formula; space group; system; theory; remark; total spin moment m_s of the cell [μB]; largest atomic spin magnetic moment [μB]
copper titanate; P-1; neutral Ti on the Cu site, 30-site supercell; r2SCAN; doubtful: the moment doesn't fit the electron count, so bands are partly filled on this k-mesh; 2.186; 0.506